DFT results

orthorhombic In4PSb3 (Pmm2, orthorhombic) by PET-MAD-S 1.6 (machine-learned potential) => Debye temperature derived from elastic moduli 210.4 K